Calculated properties

PBEsol run on B35 CoSn finished: bulk modulus = 146 GPa